Computed values

1. BiNb$_{3}$SbTe$_{5}$ (Fmm2): r²SCAN+rVV10 magnetization M 0.00 μ_B/atom
2. Ca3LaHfTa3O14 (R-3m): HSE06 magnetization M 0.00 μ_B/atom
3. YBiO2Se (Cmcm): r2SCAN magnetization M 0.00 μ_B/atom
4. lithium telluride (Li$_{2}$Te) (P6$_{3}$/mmc): HSE06+D3 magnetization M 0.00 μ_B/atom
5. GeMg (P4/mmm): r2SCAN magnetization M 0.00 μ_B/atom
6. Ti4N3 (Pm-3m): r2SCAN magnetization M 0.17 μ_B/atom
7. BaTe3 (P-421m): r2SCAN magnetization M 0.00 μ_B/atom
8. Al$_{2}$CdGeP$_{4}$ (I-42m): r2SCAN magnetization M 0.00 μ_B/atom
9. GeLiZn$_{2}$ (Fm-3m): r2SCAN magnetization M 0.00 μ_B/atom
10. CuGd$_{2}$O$_{6}$Ti (P2$_{1}$/c): r²SCAN+U magnetization M 0.00 μ_B/atom
11. In$_{2}$Ni$_{2}$Ti (P-3m1): r2SCAN magnetization M 0.00 μ_B/atom
12. bismuth telluroiodide (BiTeI) (R-3m): r²SCAN+rVV10 magnetization M 0.00 μ_B/atom
13. Ag$_{5}$In$_{12}$Sn (I422): r2SCAN magnetization M 0.00 μ_B/atom
14. Au$_{2}$Be (I4/mmm): LDA magnetization M 0.00 μ_B/atom
15. HgZnGeTe4 (I-4): r²SCAN+rVV10 magnetization M 0.00 μ_B/atom
16. Si2Te3 (C2): HSE06 magnetization M 0.00 μ_B/atom
17. Cd2ZnTe3 (P42/mmc): r²SCAN+rVV10 magnetization M 0.00 μ_B/atom
18. B$_{4}$Os$_{3}$V (P-6m2): r2SCAN magnetization M 0.00 μ_B/atom
19. hexagonal Bi2Ge2Te5 (P-3m1): r²SCAN+rVV10 magnetization M 0.00 μ_B/atom
20. Hf$_{2}$N$_{4}$NbSc (Cmmm): r2SCAN magnetization M 0.00 μ_B/atom
21. IrRh$_{8}$Ru$_{2}$V (P4/mmm): r2SCAN magnetization M 0.00 μ_B/atom
22. Ti4NbN3 (Cmcm): r2SCAN magnetization M 0.00 μ_B/atom
23. AlLiMg$_{2}$O$_{4}$ (Cmmm): r²SCAN+rVV10 magnetization M 0.00 μ_B/atom
24. Ge$_{2}$O$_{5}$Sr (Pbam): HSE06 magnetization M 0.00 μ_B/atom